Computed values

crystal	space group	system	theory	remark	maximum zone-center phonon frequency (no LO-TO splitting) [cm⁻¹]
GeTi	Imm2, No. 44	in the unit cell of SnGe	SevenNet-l3i5 (machine-learned potential)	without LO-TO splitting	279